DFT results

- Ag7Zn3 (space group C2/m), -2% biaxial strain in the (001) plane: r2SCAN+D4 mean atomic volume 15.9 Å3/atom